Calculated properties

otherwise H-saturated Si(001)(2×1), reaction SiCl4(g) → SiCl3* + Cl* (dissociative adsorption; SiCl3 goes to the Ge atom and Cl to the Si atom) at the two atoms of one dimer (bare Si and bare Ge), in-plane supercell area 2.36 nm² | r2SCAN+rVV10 | d(Si–Ge) at the TS (bond formed) 3.17 angstrom | d(Cl–Si) at the TS (bond formed) 2.38 angstrom | R(Si-Cl) in the transition-state geometry, bond broken 2.17 angstrom | lower bound on the TS imaginary frequency 107 cm^-1